First-principles data

Compound	Space group	System	Method	Theoretical band gap [eV]
NiSi2	Fm-3m, no. 225	+2% uniaxial strain along [110]	r2SCAN meta-GGA	0.0
ZrMoSi6	P4/mmm	on the lattice of ZrMoAl6	HSE06 hybrid DFT	0.0
MgHfIrAl	F-43m, no. 216	-	r2SCAN meta-GGA	1.2
MgCN2	R-3m	+1% uniaxial strain along [0001]	DD-r2SCANH	6.4
CsScGeBr6	P312	+1.5% shear strain between [11-20] and [0001]	AM05	2.7
Zr2S2SeTe	P3m1	+1.5% biaxial strain in the (0001) plane, other dimensions held	OFR2	0.0
Li2CdSiSe2STe	Cm	+1.6% biaxial strain in the (001) plane	HSE06 hybrid DFT	2.4
Al6As5Sb	P-4m2	at 2 GPa	r2SCAN meta-GGA	1.4